crystal & case & method & new silicon–fluorine bond length in the product [Å] & new oxygen–hydrogen bond length in the product [Å] \\
\hline
α-quartz SiO2(0001) with 9.7 geminal OH groups per nm² & etch step (*O)2SiF2 + HF(g) + NH3(g) → (*O)SiF3 + *OH + NH3(g) (HF breaking the Si-O back bond, with NH3 as the proton's relay), 1.44 nm² cell & r²SCAN+rVV10 & 1.58 & 0.97 \\